Co substituting for Al at the Σ5 (310)[001] symmetric tilt grain boundary in NiAl with the CsCl structure, 0.78 nm² per solute atom
functional: DFT (PBEsol)
remark: not checked against measurements
lowest segregation energy, referenced to a substitutional site in bulk NiAl (negative values favour segregation): -0.42 eV